C12H7BrCl2O3S (No. 2); r2SCAN+rVV10; cell volume per atom: 12.4 Å³/atom
K2Pt3US6 (No. 69); r2SCAN meta-GGA; cell volume per atom: 24.4 Å³/atom
RbCu2SnCl8 (P-1); r2SCAN+U+rVV10; cell volume per atom: 26.2 Å³/atom
K2RhO3 (No. 193); r2SCAN meta-GGA; cell volume per atom: 14.4 Å³/atom
NaCuRe2O8 (No. 12); r2SCAN meta-GGA; cell volume per atom: 15.2 Å³/atom
CaSc4 (No. 139); r2SCAN meta-GGA; cell volume per atom: 28.0 Å³/atom
IrInH6 (No. 5); r2SCAN+rVV10; cell volume per atom: 10.2 Å³/atom
Sr2BeO3 (No. 64); r2SCAN meta-GGA; cell volume per atom: 13.2 Å³/atom